DFT results

Task: estimate the r2SCAN result for a neutral silicon-on-scandium antisite defect (Si_Sc) in ScMnRuSi₂ [I4̄m2, tetragonal] (25-atom simulation cell).
Answer: average outward displacement of the defect's nearest neighbors 0.004 Å and max. displacement of host atoms 0.064 Å

Q: What does r2SCAN give for a neutral nitrogen vacancy (Vac_N) (next to 3 Nb and 3 V) in Nb₃V₂N₅ [P6̄m2, hexagonal] (40-atom simulation cell)?
A: The average outward displacement of the defect's nearest neighbors is 0.032 Å and the max. displacement of host atoms is 0.079 Å.

Task: estimate the r2SCAN result for a neutral indium vacancy (V_In) (site 3 of 4) in Ba₂In₅Al₃ [P4̄m2, tetragonal] (30-atom simulation cell).
Answer: average outward displacement of the defect's nearest neighbors -0.086 Å and max. displacement of host atoms 0.113 Å

Q: What does r2SCAN give for a neutral Cd vacancy (site 1 of 2) in CdZn2Te3 [P3m1] (36-atom cell)?
A: The average outward displacement of the defect's nearest neighbors is -0.286 Å and the max. displacement of host atoms is 0.331 Å.

Q: What does r2SCAN give for a neutral carbon vacancy (V_C) (site 5 of 6) in Ta₃Nb₂TiC₆ [P1, triclinic] (24-atom simulation cell)?
A: The average outward displacement of the defect's nearest neighbors is 0.049 Å and the max. displacement of host atoms is 0.068 Å.

Task: estimate the r2SCAN result for a neutral zinc vacancy (V_Zn) in Zn₂SnSe₄ [P4̄2m, tetragonal] (28-atom simulation cell).
Answer: average outward displacement of the defect's nearest neighbors -0.369 Å and max. displacement of host atoms 0.524 Å

Q: What does r2SCAN give for a neutral magnesium-on-tin antisite defect (Mg_Sn) in Mg₂Au₄CuSn [R3̄m, rhombohedral] (32-atom simulation cell)?
A: The average outward displacement of the defect's nearest neighbors is -0.049 Å and the max. displacement of host atoms is 0.152 Å.

Task: estimate the r2SCAN result for a neutral copper-on-palladium antisite defect (Cu_Pd) in Sc₄PdCu₂Ga [R3̄m, rhombohedral] (32-atom simulation cell).
Answer: average outward displacement of the defect's nearest neighbors -0.018 Å and max. displacement of host atoms 0.018 Å

Task: estimate the PBEsol result for a neutral uranium vacancy (V_U) in UAsSb [P4/nmm, tetragonal] (24-atom simulation cell).
Answer: average outward displacement of the defect's nearest neighbors -0.036 Å and max. displacement of host atoms 0.076 Å

Q: What does r2SCAN give for a neutral P vacancy in BaAlP2O8 [P-3m1] (36-atom cell)?
A: The average outward displacement of the defect's nearest neighbors is -0.575 Å and the max. displacement of host atoms is 1.291 Å.

Q: What does r2SCAN give for a neutral N vacancy (next to 4 Cr and 2 Ti) in CrTi3C2N2 [P4mm] (32-atom cell)?
A: The average outward displacement of the defect's nearest neighbors is 0.038 Å and the max. displacement of host atoms is 0.079 Å.

Q: What does r2SCAN give for a neutral titanium vacancy (V_Ti) (3-fold site) in Ti₃InN₂ [P6₃/mmc, hexagonal] (48-atom simulation cell)?
A: The average outward displacement of the defect's nearest neighbors is 0.059 Å and the max. displacement of host atoms is 0.095 Å.

Q: What does r2SCAN give for a neutral zinc-on-germanium antisite defect (Zn_Ge) in BaAuZn₂Ge [I4mm, tetragonal] (25-atom simulation cell)?
A: The average outward displacement of the defect's nearest neighbors is 0.184 Å and the max. displacement of host atoms is 0.194 Å.

Q: What does r2SCAN give for a neutral cadmium vacancy (V_Cd) (site 1 of 3) in CdHgTe₂ [Pm, monoclinic] (24-atom simulation cell)?
A: The average outward displacement of the defect's nearest neighbors is -0.213 Å and the max. displacement of host atoms is 0.289 Å.

Task: estimate the r2SCAN result for a neutral Ta vacancy in TiTa2Mo3 [P4/mmm] (24-atom cell).
Answer: average outward displacement of the defect's nearest neighbors -0.048 Å and max. displacement of host atoms 0.064 Å

Q: What does r2SCAN give for a neutral strontium vacancy (V_Sr) in Sr₂Ir₄ZnSn₃ [P4̄m2, tetragonal] (30-atom simulation cell)?
A: The average outward displacement of the defect's nearest neighbors is -0.025 Å and the max. displacement of host atoms is 0.123 Å.

Q: What does r2SCAN give for a neutral astatine vacancy (V_At) in Cs₂NaLuAt₆ [Fm3̄m, cubic] (30-atom simulation cell)?
A: The average outward displacement of the defect's nearest neighbors is -0.896 Å and the max. displacement of host atoms is 1.511 Å.

Q: What does r2SCAN give for a neutral scandium-on-indium antisite defect (Sc_In) in ScInAl₆N₈ [P3m1, trigonal] (64-atom simulation cell)?
A: The average outward displacement of the defect's nearest neighbors is -0.044 Å and the max. displacement of host atoms is 0.057 Å.

Q: What does r2SCAN give for a neutral cesium vacancy (V_Cs) (next to 2 Cs, 6 Rb and 6 Sb) in Cs₃Rb₂CuSb₂ [R3̄m, rhombohedral] (32-atom simulation cell)?
A: The average outward displacement of the defect's nearest neighbors is -0.110 Å and the max. displacement of host atoms is 0.270 Å.

Task: estimate the PBEsol result for a neutral oxygen vacancy (V_O) (site 3 of 3) in ZrTi₂O₆ [C2, monoclinic] (36-atom simulation cell).
Answer: average outward displacement of the defect's nearest neighbors -0.198 Å and max. displacement of host atoms 0.623 Å

Q: What does r2SCAN give for a neutral O vacancy (next to 1 Hf, 1 Nb and 1 Ti) in HfNbTi2O8 [C222] (36-atom cell)?
A: The average outward displacement of the defect's nearest neighbors is -0.055 Å and the max. displacement of host atoms is 0.107 Å.

Task: estimate the r2SCAN result for a neutral tin-on-rhodium antisite defect (Sn_Rh) (site 3 of 3) in La₂Rh₄CuSn₃ [P4̄m2, tetragonal] (30-atom simulation cell).
Answer: average outward displacement of the defect's nearest neighbors 0.218 Å and max. displacement of host atoms 0.423 Å

Task: estimate the r2SCAN+D3(BJ) result for a neutral molybdenum vacancy (V_Mo) (next to 2 S and 4 Se) in Mo₃ReS₆Se₂ [Pmm2, orthorhombic] (24-atom simulation cell).
Answer: average outward displacement of the defect's nearest neighbors -0.068 Å and max. displacement of host atoms 0.137 Å

Task: estimate the r2SCAN result for a neutral Ta-on-Cu antisite in TaIr2Cu [I4/mmm] (32-atom cell).
Answer: average outward displacement of the defect's nearest neighbors 0.032 Å and max. displacement of host atoms 0.162 Å